{"compound": "bilayer of α-In2Se3 (fourfold side down) midway between AbBcA BaAcB and AbBcA CbBaC stacking", "system": "sites lettered from the bottom, anions in capitals", "method": "optB86b-vdW", "remark": "not checked against measurements; rough, as the gap is nearly or fully closed; a layer's own planes slip at some shifts, so it may keep its form only by symmetry", "potential step ΔV (upper minus lower vacuum) [mV]": -1915.3}
{"compound": "bilayer of MoSSe (S-Mo-Se from the bottom) on WSe2 in AbA AcA stacking", "system": "sites lettered from the bottom, anions in capitals, strained to a common lattice", "method": "rev-vdW-DF2", "remark": "not checked against measurements", "potential step ΔV (upper minus lower vacuum) [mV]": 653.3}
{"compound": "a 5-layer stack of MoS2 in AbA BcB AbA BaB AbA stacking", "system": "sites lettered from the bottom, anions in capitals", "method": "HSE06-D3(BJ) on r²SCAN+rVV10 geometries", "remark": "not checked against measurements", "potential step ΔV (upper minus lower vacuum) [mV]": 1.0, "2D electric polarization along the upward surface normal [pC/m]": 0.009}
{"compound": "MoSSe monolayer stacked on a MoSe2 monolayer in the AbA BaB configuration with its Se-Mo-S planes running upward", "system": "sites lettered from the bottom, anions in capitals, strained to a common lattice", "method": "rev-vdW-DF2 in Quantum ESPRESSO on VASP's geometries", "remark": "not checked against measurements; a Janus layer's step is sensitive to this code's pseudopotentials", "potential step ΔV (upper minus lower vacuum) [mV]": -672.0}
{"compound": "parallel heterobilayer of HfSe2 on GaSe with AbbA CaB stacking", "system": "sites lettered from the bottom, anions in capitals, strained to a common lattice", "method": "optB86b-vdW", "remark": "not checked against measurements", "potential step ΔV (upper minus lower vacuum) [mV]": 38.9, "interlayer shear mode (SM) frequency for rigid layers [cm⁻¹]": 10.7, "out-of-plane rigid-layer mode frequency [cm⁻¹]": 25.1}
{"compound": "parallel heterobilayer of PtSe2 on HfSe2 with AbC BcA stacking", "system": "sites lettered from the bottom, anions in capitals, strained to a common lattice", "method": "optB86b-vdW", "remark": "not checked against measurements", "potential step ΔV (upper minus lower vacuum) [mV]": -30.4, "interlayer shear mode (SM) frequency for rigid layers [cm⁻¹]": 10.6, "out-of-plane rigid-layer mode frequency [cm⁻¹]": 26.0}
{"compound": "bilayer van der Waals heterostructure of ZrS2 on GaSe in the antiparallel AbbA AcB configuration", "system": "sites lettered from the bottom, anions in capitals, strained to a common lattice", "method": "rev-vdW-DF2", "remark": "not checked against measurements", "potential step ΔV (upper minus lower vacuum) [mV]": -164.6}
{"compound": "5-layer stack of BN in Ab Bc Cb Bc Ab stacking", "system": "sites lettered from the bottom, anions in capitals", "method": "HSE06-D3(BJ) on r²SCAN+rVV10 geometries", "remark": "not checked against measurements", "potential step ΔV (upper minus lower vacuum) [mV]": 0.0, "2D electric polarization along the upward surface normal [pC/m]": 0.000}
{"compound": "bilayer of H-MoSTe (Te-Mo-S from the bottom) on WSe2 in AbA BcB stacking", "system": "sites lettered from the bottom, anions in capitals, strained to a common lattice", "method": "optB86b-vdW", "remark": "not checked against measurements", "potential step ΔV (upper minus lower vacuum) [mV]": -1412.0, "interlayer shear mode (SM) frequency for rigid layers [cm⁻¹]": 14.3, "out-of-plane rigid-layer mode frequency [cm⁻¹]": 26.4}
{"compound": "parallel-aligned InSe homobilayer with AbbA-BccB stacking order", "system": "under a vertical pressure of 0.5 GPa, sites lettered from the bottom, anions in capitals", "method": "optB86b-vdW", "remark": "not checked against measurements", "potential step ΔV (upper minus lower vacuum) [mV]": -11.4, "interlayer shear mode (SM) frequency for rigid layers [cm⁻¹]": 14.8, "out-of-plane rigid-layer mode frequency [cm⁻¹]": 26.4, "change in average atomic-site electrostatic potential from the bottom layer to the top layer [mV]": -11.8}
{"compound": "5-layer stack of WSe2 in AbA CaC AbA CaC AcA stacking", "system": "sites lettered from the bottom, anions in capitals", "method": "HSE06-D3(BJ) on r²SCAN+rVV10 geometries", "remark": "not checked against measurements", "potential step ΔV (upper minus lower vacuum) [mV]": 45.0, "2D electric polarization along the upward surface normal [pC/m]": 0.398}
{"compound": "an antiparallel bilayer of GaSe-type AlTe on InSe in AbbA BaaB stacking", "system": "sites lettered from the bottom, anions in capitals, strained to a common lattice", "method": "optB86b-vdW", "remark": "not checked against measurements", "potential step ΔV (upper minus lower vacuum) [mV]": 153.4, "interlayer shear mode (SM) frequency for rigid layers [cm⁻¹]": 12.3, "out-of-plane rigid-layer mode frequency [cm⁻¹]": 24.7}
{"compound": "antiparallel bilayer of boron phosphide on WS2 in AbA Ba stacking", "system": "sites lettered from the bottom, anions in capitals, strained to a common lattice", "method": "optB86b-vdW", "remark": "not checked against measurements", "potential step ΔV (upper minus lower vacuum) [mV]": 93.5, "interlayer shear mode (SM) frequency for rigid layers [cm⁻¹]": 11.0, "out-of-plane rigid-layer mode frequency [cm⁻¹]": 52.6}
{"compound": "antiparallel bilayer of GaSe-type AlS on H-MoTe2 midway between AbA BaaB and AbA CbbC stacking", "system": "sites lettered from the bottom, anions in capitals, strained to a common lattice", "method": "rev-vdW-DF2", "remark": "not checked against measurements", "potential step ΔV (upper minus lower vacuum) [mV]": 55.2}
{"compound": "antiparallel bilayer of PtSe2 on ZrS2 midway between AbC AcB and AbC BaC stacking", "system": "sites lettered from the bottom, anions in capitals, strained to a common lattice", "method": "HSE06-D3(BJ) on r²SCAN+rVV10 geometries", "remark": "not checked against measurements", "potential step ΔV (upper minus lower vacuum) [mV]": -21.6}
{"compound": "parallel bilayer of MoSe2 on WSe2 midway between AbA BcB and AbA CaC stacking", "system": "sites lettered from the bottom, anions in capitals, strained to a common lattice", "method": "HSE06-D3(BJ) on r²SCAN+rVV10 geometries", "remark": "not checked against measurements", "potential step ΔV (upper minus lower vacuum) [mV]": -24.0}
{"compound": "a parallel bilayer of CdI2-type ZnCl2 on H-MoTe2 in AbA AbC stacking", "system": "sites lettered from the bottom, anions in capitals, strained to a common lattice", "method": "rev-vdW-DF2", "remark": "not checked against measurements", "potential step ΔV (upper minus lower vacuum) [mV]": 76.1}
{"compound": "bilayer van der Waals heterostructure of ZrSe2 on GaSe in the antiparallel AbbA CbA configuration", "system": "sites lettered from the bottom, anions in capitals, strained to a common lattice", "method": "optB86b-vdW", "remark": "not checked against measurements", "potential step ΔV (upper minus lower vacuum) [mV]": -98.6, "interlayer shear mode (SM) frequency for rigid layers [cm⁻¹]": 16.7, "out-of-plane rigid-layer mode frequency [cm⁻¹]": 29.1}
{"compound": "AbC AcB-stacked antiparallel bilayer PtSe2", "system": "under a vertical pressure of 2 GPa, sites lettered from the bottom, anions in capitals", "method": "rev-vdW-DF2", "remark": "not checked against measurements", "potential step ΔV (upper minus lower vacuum) [mV]": 107.3, "interlayer shear mode (SM) frequency for rigid layers [cm⁻¹]": 23.0, "out-of-plane rigid-layer mode frequency [cm⁻¹]": 38.1, "change in average atomic-site electrostatic potential from the bottom layer to the top layer [mV]": 91.5}
{"compound": "an antiparallel bilayer of PtSe2 on SnS2 in AbC BaC stacking", "system": "sites lettered from the bottom, anions in capitals, strained to a common lattice", "method": "HSE06-D3(BJ) on r²SCAN+rVV10 geometries", "remark": "not checked against measurements", "potential step ΔV (upper minus lower vacuum) [mV]": -113.1}
{"compound": "a bilayer of GaSe-type Ga2SSe (Se-Ga-Ga-S from the bottom) on H-MoTe2 midway between AbA BaaB and AbA CbbC stacking", "system": "sites lettered from the bottom, anions in capitals, strained to a common lattice", "method": "rev-vdW-DF2", "remark": "not checked against measurements", "potential step ΔV (upper minus lower vacuum) [mV]": -218.1}
{"compound": "parallel bilayer of SnS2 on H-MoTe2 in AbA AbC stacking", "system": "sites lettered from the bottom, anions in capitals, strained to a common lattice", "method": "optB86b-vdW", "remark": "not checked against measurements; rough, as the gap is nearly or fully closed", "potential step ΔV (upper minus lower vacuum) [mV]": -200.8}
{"compound": "bilayer van der Waals heterostructure of SnSe2 on GaSe in the antiparallel AbbA BaC configuration", "system": "sites lettered from the bottom, anions in capitals, strained to a common lattice", "method": "optB86b-vdW", "remark": "not checked against measurements", "potential step ΔV (upper minus lower vacuum) [mV]": -95.6, "interlayer shear mode (SM) frequency for rigid layers [cm⁻¹]": 13.5, "out-of-plane rigid-layer mode frequency [cm⁻¹]": 26.0}
{"compound": "AbC AbC-stacked parallel PtSe2-on-HfS2 heterobilayer", "system": "sites lettered from the bottom, anions in capitals, strained to a common lattice", "method": "rev-vdW-DF2", "remark": "not checked against measurements", "potential step ΔV (upper minus lower vacuum) [mV]": -42.7, "interlayer shear mode (SM) frequency for rigid layers [cm⁻¹]": 16.7, "out-of-plane rigid-layer mode frequency [cm⁻¹]": 28.1}
{"compound": "bilayer of PtSSe (S-Pt-Se from the bottom) on H-MoTe2 midway between AbA BcA and AbA CaB stacking", "system": "sites lettered from the bottom, anions in capitals, strained to a common lattice", "method": "optB86b-vdW", "remark": "not checked against measurements", "potential step ΔV (upper minus lower vacuum) [mV]": 323.9}
{"compound": "antiparallel bilayer of boron phosphide on MoS2 in AbA Ba stacking", "system": "sites lettered from the bottom, anions in capitals, strained to a common lattice", "method": "optB86b-vdW", "remark": "not checked against measurements", "potential step ΔV (upper minus lower vacuum) [mV]": 157.5, "interlayer shear mode (SM) frequency for rigid layers [cm⁻¹]": 11.7, "out-of-plane rigid-layer mode frequency [cm⁻¹]": 55.4}
{"compound": "a parallel bilayer of SnS2 on ZrS2 midway between AbC AbC and AbC BcA stacking", "system": "sites lettered from the bottom, anions in capitals, strained to a common lattice", "method": "HSE06-D3(BJ) on r²SCAN+rVV10 geometries", "remark": "not checked against measurements", "potential step ΔV (upper minus lower vacuum) [mV]": -2.2}
{"compound": "WSSe monolayer stacked on a WSe2 monolayer in the AbA CaC configuration with its Se-W-S planes running upward", "system": "sites lettered from the bottom, anions in capitals, strained to a common lattice", "method": "rev-vdW-DF2", "remark": "not checked against measurements", "potential step ΔV (upper minus lower vacuum) [mV]": -666.2, "interlayer shear mode (SM) frequency for rigid layers [cm⁻¹]": 15.1, "out-of-plane rigid-layer mode frequency [cm⁻¹]": 26.1}
{"compound": "stack of α-In2Se3-type In2S3 (fourfold side down), α-In2Se3-type In2S3 (fourfold side down) and α-In2Se3-type In2S3 (fourfold side up) (bottom to top) in AbBcA BaAcB AcBbA stacking", "system": "sites lettered from the bottom, anions in capitals", "method": "LDA", "remark": "not checked against measurements; rough, as the gap is nearly or fully closed", "potential step ΔV (upper minus lower vacuum) [mV]": -1091.0, "2D electric polarization along the upward surface normal [pC/m]": -9.660}
{"compound": "parallel bilayer of WSi2N4 on MoSi2N4 in AbBcBbA AbBcBbA stacking", "system": "sites lettered from the bottom, anions in capitals, strained to a common lattice", "method": "HSE06-D3(BJ) on r²SCAN+rVV10 geometries", "remark": "not checked against measurements", "potential step ΔV (upper minus lower vacuum) [mV]": 0.6}
{"compound": "antiparallel bilayer of SnSe2 on HfSe2 midway between AbC AcB and AbC BaC stacking", "system": "sites lettered from the bottom, anions in capitals, strained to a common lattice", "method": "optB86b-vdW", "remark": "not checked against measurements", "potential step ΔV (upper minus lower vacuum) [mV]": -8.6}
{"compound": "AbC AbC-stacked parallel PtS2-on-HfS2 heterobilayer", "system": "sites lettered from the bottom, anions in capitals, strained to a common lattice", "method": "rev-vdW-DF2", "remark": "not checked against measurements", "potential step ΔV (upper minus lower vacuum) [mV]": -124.4, "interlayer shear mode (SM) frequency for rigid layers [cm⁻¹]": 20.7, "out-of-plane rigid-layer mode frequency [cm⁻¹]": 31.3}